| compound | space group | system | functional | remark | surface energy [J/m^2] |
|---|---|---|---|---|---|
| ScHfN2 | R-3m | (11-20) surface, 7.9 Å film | r²SCAN | - | 3.09 |
| (110)-oriented MgTi2Nb surface | P4/mmm | thickness t = 7.0 Å | GGA-PBEsol | - | 1.81 |
| Hf4CuP | P4/mcc | (101) surface, 6.0 Å film | MACE-MPA-0 (machine-learned potential) | - | 1.67 |
| (001)-oriented ScPtGe surface | Pnma | thickness t = 11.1 Å | WC | doubtful: it includes the strain energy of another functional's geometry | 1.90 |
| TiW | Cmme | (110) surface, 5.1 Å film | PET-OMAD-S (machine-learned potential) | - | 2.77 |
| (100)-oriented SnTe3 surface | P4/nmm | thickness t = 11.0 Å | MACE-MPA-0 (machine-learned potential) | - | 0.21 |
| AgBiSF2 | Cmcm | (100) surface, 3.8 Å film | r2SCAN+SOC | doubtful: it includes the strain energy of another functional's geometry | 0.19 |
| Hf4Ru5Sn | P4/mmm | (110) surface, 9.1 Å film | r2SCAN+SOC | doubtful: it includes the strain energy of another functional's geometry | 2.21 |